First-principles data

Formula, Space group, Case, Functional, Remark, Result
BaPbHf2O6, P4/mmm, -1% biaxial strain in the (001) plane, DFT-PBE, doubtful, hole mass (harmonic mean over directions) 1.493 m_e
ZnLi, Pm-3m, -, WC, -, elastic constant C44 49.40 GPa; Poisson's ratio (Hill average) 0.307
Sr2ZrTiO6, I4/m, -, PET-OMat-S (machine-learned potential), -, volume 13.2 Å³ per atom
HfZrO4, Pc, -, RPBE, doubtful: it includes the strain energy of another functional's geometry, energy of formation -3.27 eV per atom